Simulation summary

We ran SevenNet-l3i5 (machine-learned potential) on InAl4N2P3 [R3m] (ε_biax = +2% in the (10-10) plane) (remark: without LO-TO splitting) and found that its maximum zone-center phonon frequency (no LO-TO splitting) is 644 cm⁻¹.
We ran HSE06 on Ge3N2 [R-3m] (remark: without LO-TO splitting) and found that its maximum zone-center phonon frequency (no LO-TO splitting) is 592 cm⁻¹.
When AlGa3N3P [Cm] is calculated with SevenNet-0 (machine-learned potential) (remark: without LO-TO splitting), the maximum zone-center phonon frequency (no LO-TO splitting) is 573 cm⁻¹.
When KBa2AgBr6 [R3] is calculated with r²SCAN (remark: without LO-TO splitting), the maximum zone-center phonon frequency (no LO-TO splitting) is 142 cm⁻¹.
When ordered Hg0.2Zn0.8S [I-4] (ε_biax = -0.8% in the (001) plane) is calculated with r²SCAN (remark: without LO-TO splitting), the maximum zone-center phonon frequency (no LO-TO splitting) is 329 cm⁻¹.
We ran HSE06 on YTiN [P4/nmm] (remark: without LO-TO splitting) and found that its maximum zone-center phonon frequency (no LO-TO splitting) is 537 cm⁻¹.
When ordered Ca0.5Sr0.5F [R-3m] is calculated with PET-MAD-S 1.6 (machine-learned potential) (remark: without LO-TO splitting), the maximum zone-center phonon frequency (no LO-TO splitting) is 334 cm⁻¹.
We ran PBEsol on In2Al2PAs3 [P-4m2] (remark: without LO-TO splitting) and found that its maximum zone-center phonon frequency (no LO-TO splitting) is 366 cm⁻¹.